DFT results

| formula | space group | theory | remark | B0 [GPa] | experiment |
|---|---|---|---|---|---|
| Fe | Fm-3m | r2SCAN meta-GGA | doubtful | 316 | Fe (Im-3m): bulk modulus = 169.8 GPa (293 K, soft iron) |